compound & case & functional & remark & log10 of the uptake rate on TiN(100) over that on SiO2 (150 °C) & log10 of the uptake rate on TiN(100) over that on SiO2 (250 °C) & log10 of the uptake rate on TiN(100) over that on SiO2 (350 °C) \\
\hline
pristine TiN(100) against an amorphous SiO$_{2}$ surface carrying 4.1 OH groups per nm² & initial uptake of bis(ethylbenzene)molybdenum after the inhibitor bis(dimethylamino)dimethylsilane (100 Pa; a layer with a one-molecule gap in each cell wherever it stays), precursor partial pressure 10 Pa & transition-state theory on r2SCAN+rVV10 (no better than guessing on published processes) & this method missed its lab check on sticking probabilities; first steps on ideal surfaces, not a film's selectivity; one patch of a glass that a learned potential made; the slab has a lower form; this approach missed its lab check on selectivity; uptake on SiO2 is rough; uptake on TiN(100) is rough & 26.4 & 22.5 & 15.4 \\